Simulation summary

cubic ScAl intermetallic (Pm3̄m), point defect Ir_Al, rich limits set by the pure elements or spontaneous vacancies, ignoring other compounds
functional: RPBE on r2SCAN geometries
remark: not checked against measurements
solution energy (Sc-rich, Ir from bulk Ir): -2.03 eV
solution energy (Al-rich, Ir from bulk Ir): -1.16 eV

hexagonal niobium silicide (NbSi₂) (P6₂22), point defect Au_Nb, rich limits set by the pure elements or spontaneous vacancies, ignoring other compounds
functional: PBEsol on r2SCAN geometries
remark: not checked against measurements
solution energy (Nb-rich, Au from bulk Au): 3.36 eV
solution energy (Si-rich, Au from bulk Au): 1.39 eV

tetragonal iridium oxide (IrO₂) (P4₂/mnm), point defect Ca_Ir, rich limits set by the pure elements or spontaneous vacancies, ignoring other compounds
functional: RPBE on r2SCAN geometries
remark: not checked against measurements
solution energy (Ir-rich, Ca from bulk Ca): -3.64 eV
solution energy (O-rich, Ca from bulk Ca): -5.47 eV

cubic Al (Fm3̄m), point defect Pᵢ, most stable site, P next to 6 Al, host Al displaced off the lattice sites, P taken from PH3 with release of H2
functional: r2SCAN+rVV10 on rescaled r2SCAN geometries
remark: not checked against measurements
solution energy (without zero-point energy): 2.49 eV
solution energy (with zero-point energy from r2SCAN): 2.30 eV

Ni2Al3 (P-3m1), Co on Al's site, the lowest of the inequivalent sites
functional: r²SCAN
remark: not checked against measurements
solution energy (against bulk Co and bulk Al): 1.77 eV

Co atom inserted into amorphous Na₂Si₂O₅, charge +3, Fermi level at mid-gap, mean over cells' lowest sites
functional: HSE06 on r2SCAN geometries
remark: not checked against measurements; a learned potential made the glass
solution energy (against a free Co atom): -0.73 eV

hexagonal titanium silicide (Ti₅Si₃) (P6₃/mcm), point defect Fe_Ti, the lowest of the inequivalent sites, rich limits set by the pure elements or spontaneous vacancies, ignoring other compounds
functional: optB86b-vdW on r2SCAN geometries
remark: not checked against measurements
solution energy (Ti-rich, Fe from bulk Fe): 0.69 eV
solution energy (Si-rich, Fe from bulk Fe): -0.56 eV

hexagonal vanadium silicide (VSi₂) (P6₂22), P bound to the Si vacancy, P next to 5 V and 9 Si, including the vacancy's formation, P taken from PH3 with release of H2, removed Si referred to the pure element
functional: PBEsol on rescaled r2SCAN geometries
remark: not checked against measurements
solution energy (without zero-point energy): -0.19 eV
solution energy (with zero-point energy from r2SCAN): -0.37 eV

tetragonal tantalum nitride (Ta₄N₃) (I4/mmm), point defect Inᵢ, vacancy-ordered rock-salt structure
functional: optB86b-vdW on r2SCAN geometries
remark: not checked against measurements
solution energy (against bulk In): 8.43 eV

cubic nickel silicide (Ni₃Si) (Pm3̄m), point defect Na_Si, rich limits set by the pure elements or spontaneous vacancies, ignoring other compounds
functional: r²SCAN
remark: not checked against measurements
solution energy (Ni-rich, Na from bulk Na): 2.28 eV
solution energy (Si-rich, Na from bulk Na): 4.02 eV

cubic cobalt silicide (CoSi₂) (Fm3̄m), point defect Osᵢ
functional: r²SCAN
remark: not checked against measurements
solution energy (against bulk Os): 0.40 eV

hexagonal titanium aluminum nitride (Ti₂AlN) (P6₃/mmc), point defect Na_Al
functional: PBEsol on r2SCAN geometries
remark: not checked against measurements
solution energy (against bulk Na and bulk Al): 3.06 eV

tetragonal NbAl₃ intermetallic (I4/mmm), point defect Fe_Nb, rich limits set by the pure elements or spontaneous vacancies, ignoring other compounds
functional: optB86b-vdW on r2SCAN geometries
remark: not checked against measurements
solution energy (Nb-rich, Fe from bulk Fe): 1.43 eV
solution energy (Al-rich, Fe from bulk Fe): -0.25 eV

tetragonal Ru₂Al₃ intermetallic (I4/mmm), C bound to the Al vacancy, the lowest of the inequivalent Al sites, C next to 4 Ru and 1 Al, including the vacancy's formation, C taken from diamond, removed Al referred to the pure element
functional: PBEsol on rescaled r2SCAN geometries
remark: not checked against measurements
solution energy (without zero-point energy): 2.50 eV

Al3Sc (Pm-3m), interstitial Br, most stable site, Br takes a site of Al and pushes that atom out, Br next to 9 Al and 4 Sc, host Al displaced off the lattice sites, Br taken from Br2 gas
functional: RPBE on rescaled r2SCAN geometries
remark: not checked against measurements
solution energy (without zero-point energy): 4.20 eV
solution energy (with zero-point energy from r2SCAN): 4.21 eV

cubic NiAl intermetallic (Pm3̄m), point defect La_Ni
functional: optB86b-vdW on r2SCAN geometries
remark: not checked against measurements; may not be converged with the cell's size
solution energy (against bulk La and bulk Ni): 5.59 eV